DFT results

Compound, Symmetry, Case, Method, Remark, net magnetization [μB per atom]
CrF6K2Na, Fm-3m, "(110) face, t_film = 11.7 Å", N12, -, 0.30
AlLa2O6Ru, R-3, "(11-20) face, t_film = 11.1 Å", GGA-PBEsol, -, 0.10
AgCo8CuRu6, P1, -, HSE06, -, 1.20
HfFeGe, I4/mmm, -, LDA, -, 0.45
Mn3Ga2Al, Cmmm, -, HISS, -, 1.81
Ir2Co3, I4/mmm, "(110) surface, 7.5 Å film", LDA, -, 0.90
FeRh3Sc4, I4/mmm, "(100) face, t_film = 11.2 Å", HSE06, -, 0.16
MnFe3, I4/mmm, "(100) surface, 5.1 Å film", r²SCAN, -, 3.02
VSnSSe3, Pm, "sheet, 2 layers", HSE06+D3(BJ), -, 0.17
wolframite-type FeMoO4, P2/c, "(110) face, t_film = 7.1 Å", GGA-PBEsol, -, 0.50
O4SnV, I41md, "(110) face, t_film = 6.9 Å", GGA-PBEsol, -, 0.07
V2GeO6, C2/m, -, GGA-PBEsol, -, 0.22
CsSSe2V, P-1, -, LDA, -, 0.15
MoSe6VW, Cm, "free-standing 2D crystal, layer count 2", HSE06+D3(BJ), -, 0.11
H6MnNaRb2, P-3m1, "(11-20) face, t_film = 8.9 Å", r²SCAN, -, 0.20
CrCsTe2, R-3m, "(11-20) face, t_film = 8.3 Å", HSEsol, -, 0.75
Fe2NiSe4, C2/m, -, BEEF-vdW, -, 0.59
Fe2BiSb3F16, Cm, -, HSE06, -, 0.36
BaFe2Si2, I4/mmm, "(100) face, t_film = 8.1 Å", LDA, -, 0.65
Fr2MoOCl5, I4mm, -, PBEsol+SOC, -, 0.11
double perovskite Ca2O6OsSc, -, -, GGA-PBEsol, not the ground state, 0.29
MgNNi, P4/mmm, "(110) face, t_film = 13.2 Å", r²SCAN, -, 0.28
Li2NiO2, -, "(0001) slab, thickness ≈ 10 Å", AM05, -, 0.40
AgCl6LiMnPb, R3, -, HISS, -, 0.50
CoNiRu, Pmm2, -, vdW-DF-cx, -, 0.58
Mn4FePtNi4, P4/m, "(110) surface, 14.1 Å film", r²SCAN, -, 2.29
MnSb2, Pa-3, -, GGA-PBEsol, -, 1.02
CoNiPt2, I4/mmm, -, r2SCAN+rVV10, -, 0.96
Co, P6/mmm, "(10-11) face, t_film = 9.8 Å", r²SCAN, -, 1.83
Al5GaMn4, C2/m, -, AM05, -, 0.90
Heusler TiCo2Sn, Fm-3m, "(110) surface, 4.2 Å film", GGA-PBEsol, -, 0.00
Ba2LaFeO6, Fm-3m, -, PBEsol+SOC, not the ground state, 0.30